r²SCAN+rVV10 run on KInPaCl6 (P-31c) finished: absolute value of the spin moment μ_S at the Pa site (SOC included) = 0.86 μ_B, total spin magnetic moment with spin-orbit coupling = 0.93 μB per formula unit
DFT (r2SCAN) run on CrPt9Sb2 (P4/mmm, tetragonal) finished: absolute value of the spin moment μ_S at the Cr site (SOC included) = 3.41 μ_B
r²SCAN+rVV10 run on CrW2Se4S2 (Pc, monoclinic) finished: absolute value of the spin moment μ_S at the Cr site (SOC included) = 1.94 μ_B
r²SCAN+U run on MnSnO3 (Pnma) finished: absolute value of the spin moment μ_S at the Mn site (SOC included) = 4.20 μ_B
r²SCAN+U run on PuGeF7 (P21, monoclinic) finished: absolute value of the spin moment μ_S at the Pu site (SOC included) = 4.24 μ_B, total spin magnetic moment with spin-orbit coupling = 4.85 μB per formula unit
DFT (r2SCAN) run on Y2RhPt9 (P4/mmm, tetragonal) finished: absolute value of the spin moment μ_S at the Rh site (SOC included) = 0.94 μ_B, total spin magnetic moment with spin-orbit coupling = 2.08 μB per formula unit
r²SCAN+U+rVV10 run on TlSrMnCl5 (C2/c) finished: absolute value of the spin moment μ_S at the Mn site (SOC included) = 4.35 μ_B
DFT (r2SCAN) run on Co2Ni8Ir (C2/m, monoclinic) finished: absolute value of the spin moment μ_S at the Co site (SOC included) = 2.05 μ_B, absolute value of the spin moment μ_S at the Ni site (SOC included) = 0.80 μ_B, absolute value of the spin moment μ_S at the Ir site (SOC included) = 0.69 μ_B, total spin magnetic moment with spin-orbit coupling = 10.42 μB per formula unit
DFT (r2SCAN) run on BaPtCm2O5 (P4/mbm, tetragonal) finished: Cm spin moment magnitude (with SOC) = 6.13 μ_B
DFT (r2SCAN) run on Gd2HfO5 (Pnma, orthorhombic) finished: absolute value of the spin moment μ_S at the Gd site (SOC included) = 6.84 μ_B
DFT (r2SCAN) run on U3PuN4 (Cmmm) finished: absolute value of the spin moment μ_S at the Pu site (SOC included) = 4.07 μ_B, total spin magnetic moment with spin-orbit coupling = 3.12 μB per formula unit
DFT (r2SCAN) run on AcPuO5H (C2/c, monoclinic) finished: absolute value of the spin moment μ_S at the Pu site (SOC included) = 1.77 μ_B
DFT (r2SCAN) run on CdPtSbO6 (P-31c) finished: absolute value of the spin moment μ_S at the Pt site (SOC included) = 0.20 μ_B, total spin magnetic moment with spin-orbit coupling = 0.73 μB per formula unit
r²SCAN+U run on double perovskite Ba2MnReO6 finished: absolute value of the spin moment μ_S at the Mn site (SOC included) = 4.20 μ_B, absolute value of the spin moment μ_S at the Re site (SOC included) = 0.38 μ_B, total spin magnetic moment with spin-orbit coupling = 4.03 μB per formula unit
r²SCAN+rVV10 run on K3PaU2S6 (C2/m) finished: absolute value of the spin moment μ_S at the Pa site (SOC included) = 1.01 μ_B, absolute value of the spin moment μ_S at the U site (SOC included) = 2.39 μ_B
DFT (r2SCAN) run on LiPuOSe (P4/nmm, tetragonal) finished: absolute value of the spin moment μ_S at the Pu site (SOC included) = 4.19 μ_B, total spin magnetic moment with spin-orbit coupling = 4.83 μB per formula unit
r²SCAN+U+rVV10 run on CsBiMn2I8 (R-3, rhombohedral) finished: absolute value of the spin moment μ_S at the Mn site (SOC included) = 4.46 μ_B
DFT (r2SCAN) run on Ni2Pt2Cu (Immm, orthorhombic) finished: absolute value of the spin moment μ_S at the Ni site (SOC included) = 0.88 μ_B, absolute value of the spin moment μ_S at the Pt site (SOC included) = 0.27 μ_B, total spin magnetic moment with spin-orbit coupling = 2.16 μB per formula unit
r²SCAN+U run on Li2SrUF8 (I-4, tetragonal) finished: absolute value of the spin moment μ_S at the U site (SOC included) = 1.59 μ_B, total spin magnetic moment with spin-orbit coupling = 1.88 μB per formula unit
DFT (r2SCAN) run on Na2PuSbS4 (P2/m, monoclinic) finished: absolute value of the spin moment μ_S at the Pu site (SOC included) = 4.53 μ_B
DFT (r2SCAN) run on TaNi2Pt8 (C2/m, monoclinic) finished: absolute value of the spin moment μ_S at the Ni site (SOC included) = 0.90 μ_B, absolute value of the spin moment μ_S at the Pt site (SOC included) = 0.12 μ_B, total spin magnetic moment with spin-orbit coupling = 2.50 μB per formula unit
DFT (r2SCAN) run on Y2FeIr4P3 (P-4m2) finished: absolute value of the spin moment μ_S at the Fe site (SOC included) = 2.74 μ_B
DFT (r2SCAN) run on Tl2NpO4 (I4/mmm, tetragonal) finished: absolute value of the spin moment μ_S at the Np site (SOC included) = 0.86 μ_B
DFT (r2SCAN) run on RbPdU2S4 (Cmcm, orthorhombic) finished: absolute value of the spin moment μ_S at the U site (SOC included) = 2.14 μ_B, total spin magnetic moment with spin-orbit coupling = 4.77 μB per formula unit